Relaxed structures from a DFT study of the gas-phase protolysis PtCl2(CO)2 + (CH3)2NNH2 → Pt(CH3N(CH3)NH)Cl(CO)2 + HCl

They can include metastable forms and fragments. Learned potentials proposed many of the starting structures.

A free molecule (4 C, 1 Cl, 7 H, 2 N, 2 O and 1 Pt atoms, singlet), relaxed in ωB97X-D3(BJ):
17
pbc="F F F"
Pt -1.641 -0.769 0.741
C 0.555 1.062 -1.332
H 1.141 1.994 -1.372
H -0.515 1.317 -1.311
H 0.754 0.481 -2.258
N 0.898 0.313 -0.131
C 2.322 0.008 -0.076
H 2.648 -0.621 -0.931
H 2.538 -0.534 0.855
H 2.899 0.945 -0.091
N 0.163 -0.896 -0.031
H 0.155 -1.4 -0.92
C -1.023 0.725 1.748
O -0.693 1.605 2.377
C -3.437 -0.823 1.475
O -4.505 -0.871 1.847
Cl -2.26 -2.536 -0.591

The reactants' complex (4 C, 2 Cl, 8 H, 2 N, 2 O and 1 Pt atoms, singlet), relaxed in ωB97X-D3(BJ):
19
pbc="F F F"
Pt -0.586 1.592 -1.133
C -2.009 0.523 -1.815
O -2.872 -0.095 -2.2
C 0.638 1.315 -2.551
O 1.392 1.171 -3.381
Cl 1.037 2.966 -0.26
Cl -2.051 2.142 0.566
C 0.749 0.017 1.777
H 0.073 0.758 2.228
H 1.694 0.525 1.537
H 0.945 -0.796 2.508
N 0.146 -0.492 0.553
C 1.016 -1.41 -0.16
H 1.261 -2.313 0.438
H 0.519 -1.736 -1.085
H 1.957 -0.897 -0.41
N -1.114 -1.113 0.773
H -1.042 -1.779 1.546
H -1.752 -0.378 1.069
